gaseous IrCl, name: iridium monochloride / G0W0@ωB97X-D3(BJ)//ωB97X-D3(BJ) (remark: not checked against measurements) / ionisation energy of occupied level 1, counted from the highest, degenerate levels grouped 8.7 eV / ionisation energy of occupied level 2, counted from the highest, degenerate levels grouped 8.7 eV / ionisation energy of occupied level 3, counted from the highest, degenerate levels grouped 9.3 eV / ionisation energy of occupied level 4, counted from the highest, degenerate levels grouped 9.6 eV / ionisation energy of occupied level 5, counted from the highest, degenerate levels grouped 9.7 eV / ionisation energy of occupied level 6, counted from the highest, degenerate levels grouped 10.0 eV
Al(C<sub>2</sub>H<sub>5</sub>)<sub>2</sub>I* → Al(C<sub>2</sub>H<sub>5</sub>)<sub>2</sub>* + I* on θ-CuAl<sub>2</sub>(101) (Al/Cu-terminated) / RPBE//rev-vdW-DF2 (remark: a bond is so stretched that an adsorbate may be little more than its pieces; no saddle was found on the path; the top lies below the separated reactants or products) / barrier along the proposed path, relative to the adsorbed reactant -0.01 eV
reactant-side complex (gas-phase protolysis, W(NH<sub>2</sub>)<sub>2</sub>F<sub>4</sub> + NH<sub>3</sub> → W(NH<sub>2</sub>)<sub>3</sub>F<sub>3</sub> + HF), in the singlet electronic state / ωB97X-D3(BJ) / r(H–F) for the bond made in the reaction 2.21 Å / Mayer bond order for the hydrogen–fluorine bond established in the course of the reaction 0.00
NH<sub>3</sub> adsorbed on a (211) rhodium surface already carrying 1.7 ethylcyclopentadienyl ligands per square nanometer, supercell area of 1.78 nm² / r2SCAN+rVV10//rev-vdW-DF2 (remark: the same calculation in rev-vdW-DF2 missed its lab check on clean surfaces; the slab's lower magnetic state isn't used) / binding energy to the surface (negative if bound) -1.10 eV
manganese-containing Σ = 3 (112)[1-10] symmetrical tilt boundary in face-centred cubic Ir, sitting substitutionally on Ir positions, solute excess counted as 5.52 solute atoms per nm² / DFT (r2SCAN) / closest Mn-Ir approach 2.64 Å / shortest manganese-manganese distance 2.72 Å / Bader charge of the Mn solute 0.95 e / increase in normal expansion over the pure, solute-free grain boundary -0.05 Å / Mn impurity moment 3.51 μ_B
SiH3SiHSiH3 adsorbed on Ni/Si-terminated NiSi(111) precovered with 1.9 Me-amd per nm², 1.54 nm² cell, Me-amd: N,N'-dimethylacetamidinate / rev-vdW-DF2 (remark: the layer rearranges into a higher form than its reference, and a lower one may exist; the search may have missed a lower arrangement of the layer) / minimum Si-Si bond length between adsorbate and surface 2.37 Å / longest intra-adsorbate Si-H bond length 1.51 Å / silicon–silicon bond length in the adsorbate 2.35 Å
an extra Li atom in amorphous HfO2, charge +1, mean over cells / RPA on r2SCAN's orbitals (remark: not checked against measurements; a learned potential made the glass; a lower path may be missing; from 1 of 4 cells) / ΔE<sub>m</sub> relative to r2SCAN for migration 10 Å from the lowest site 0.10 eV
Ni_1 on Mg(0001) / RPBE (remark: the same calculation in r2SCAN+rVV10 missed its lab check on metal adatoms; the adatom is metastable, as it's lower once it enters or rearranges the surface) / energy change on adsorbing an isolated atom on the surface (negative if bound) -2.836 eV